Simulation summary

Crystal  Symmetry  Theory  εs
Ba4Sb2O9  P63/m, #176  DFT (r2SCAN)  15.0
Er2O2Se  P-3m1, #164  DFT (r2SCAN)  13.1